DFT results

| Compound | Space group | Case | Functional | Remark | Result | expt. |
|---|---|---|---|---|---|---|
| KScTi2O6 | Amm2 | - | TPSS | - | hole eff. mass (directional harmonic avg.) 1.607 m_e | - |
| Ga2AlN3 | Imm2 | - | DFT-LDA | - | hole eff. mass (directional harmonic avg.) 0.479 m_e | - |
| lanthanum scandium oxide (La3ScO6) | Cm, monoclinic | - | DFT (PBE) | - | hole eff. mass (directional harmonic avg.) 2.058 m_e | - |
| MgCdZn8O10 | P3m1 | - | DFT (PBEsol) | doubtful: the gap is so narrow that the bands may be inverted | hole eff. mass (directional harmonic avg.) 0.690 m_e | - |
| NaBrF | I4/mmm, tetragonal | under an applied pressure of 1.5 GPa | DFT-LDA | - | hole eff. mass (directional harmonic avg.) 0.947 m_e | - |
| magnesium cadmium zinc oxide (MgCd2Zn3O6) | R3, rhombohedral | - | DFT (PBEsol) | - | hole eff. mass (directional harmonic avg.) 0.323 m_e | - |
| h-boron nitride | - | - | optB88-vdW | doubtful | hole eff. mass (directional harmonic avg.) 0.975 m_e | - |
| H4PF | P63mc, hexagonal | - | DFT (PBE) | doubtful | hole eff. mass (directional harmonic avg.) 5.466 m_e | - |
| InNbO4 | P2/c | +3.6% shear strain between [001] and [010] | DFT (PBE) | doubtful | hole eff. mass (directional harmonic avg.) 2.093 m_e | - |
| chalcopyrite zinc germanium phosphide | I-42d, tetragonal | (001) plane strained biaxially by -3% | r2SCAN meta-GGA | - | hole eff. mass (directional harmonic avg.) 0.214 m_e; strain energy per atom 17.73 meV per atom; mean biaxial stress (tension positive) -4.832 GPa | unstrained ZnGeP2 (I-42d): hole mass = 0.5 m_e (260 to 430 K, transport) |
| Sn4S2SeTe | Pm, monoclinic | (100) plane strained biaxially by -0.5% | DFT-LDA | - | hole eff. mass (directional harmonic avg.) 0.567 m_e | - |
| GeSiN2O | Cm | +3% uniaxial strain along [010] | DFT (PBE) | - | hole eff. mass (directional harmonic avg.) 2.342 m_e; uniaxial stress σ (positive in tension) 6.439 GPa | - |